compound  symmetry  system  method  remark  m_e* [m₀]  experiment
C20Br14N4  P-1  at 3 GPa  HSE06+D3(BJ)  -  1.43  -
MgCd3Hf4N8  C2  -  PBEsol  -  0.47  -
B8 BaO  -  -3% biaxial strain in the (10-10) plane  HSE06  -  0.56  unstrained BaO (phase not stated): electron mass 0.59 m_e (600 K, Hall mobility)
NaZnP  P-6m2  -  BEEF-vdW  doubtful  0.11  -
Cu2CdSiSe2Te2  C2  -  MS-PBEl  -  0.08  -
BeCd3SeTe3  Amm2  -  PBEsol  -  0.09  -
InSnCrCl6  P3  -  HSE06  -  1.35  -
C4H8N2O2Se  P-1  -0.5% biaxial strain in the (010) plane  PBEsol+D3(BJ)  doubtful  4.32  -
CH7In3O  P-1  -  LDA  -  0.70  -
LuAgMo2O8  P-3m1  at 20 GPa  r2SCAN  -  1.37  -
NaMnBi  P4/nmm  -  HSE06  -  0.12  -
SrPb2Te3  P-3m1  -  r2SCAN  -  0.20  -
KCu2PSe4  I222  -  MGGAC  -  0.65  -
W3Se2Te4  P3m1  -0.8% uniaxial strain along [1-100]  r2SCAN+rVV10  -  0.43  -
C2As2F12N2Te4  P21/c  -  r2SCAN+D4  doubtful  2.79  -
LaMnSbO6  P312  -  PBEsol+U  -  1.55  -
NaSeO4  P-1  -  PBEsol+D3  -  0.99  -
ZrTiFe2Ir2Al2  P-4m2  -  r2SCAN  doubtful  0.38  -
SiBr4  C2/c  at 8 GPa  r2SCAN+D3(BJ)  -  1.16  -
BeCd3S4  I-42m  +2% uniaxial strain along [110], other dimensions held  HSE06  -  0.21  -
C2H12Ga2N2  P21/c  at 4 GPa  vdW-DF-C09  -  1.40  -
vacancy-ordered double perovskite Rb2SeBr6  -  at 2 GPa  TASK  -  0.41  -
C2H10N2O5  P21212  -  LAK  -  1.63  -
Sn3Cl4Br2  P-3m1  -  LDA  -  0.60  -
P2SSe2  C2/m  at 0.5 GPa  r2SCAN+D3(BJ)  -  0.32  -
BiSbOSe2  Cmc21  on the lattice of BiSbOS2  r2SCAN  -  0.30  -
C4Br6  R-3m  at 4.5 GPa  r2SCAN+D4  -  0.90  -
TlIF6  R-3m  -  PBEsol  -  1.35  -
CI3F  Pnma  at 6 GPa  r2SCAN+D3(BJ)  doubtful  1.12  -
PbHfO3  Amm2  on the lattice of PbTiO3  PBEsol  -  0.28  -
In2Al3AsP4  R3m  +1.6% biaxial strain in the (0001) plane  PBEsol  -  0.36  -
In2S3  Cc  -4.5% uniaxial strain along [010], other dimensions held  r2SCAN  -  0.22  -